Q: What does r²SCAN give for Ca2Fe2N3 in C2/m?
A: The electron effective mass m* is 1.86 m_e.

Q: What does HSE give for double perovskite Ba2ScSbO6?
A: The cell volume per atom is 13.8 Å³/atom.

Task: estimate the evGW0 result for HgAl2Te4 in I-4.
Answer: theoretical band-gap energy 2.40 eV

Q: What does r²SCAN, of the electrons alone give for Tl2BaSnTe4 in I-42m?
A: The birefringence Δn is 0.347 and the refractive index (RI) is 3.300.